DFT results

Q: What does r2SCAN give for Pd5IrAg2 in P2/m?
A: The average volume per atom is 15.3 Å³/atom.

Q: What does PBEsol+D4 give for CsNaPH in P3m1?
A: The lowest zone-center optical phonon frequency (negative if imaginary) is 90.40 cm-1, the direction-averaged optical dielectric constant is 4.930 and the isotropically averaged refractive index n(λ → ∞) is 2.220.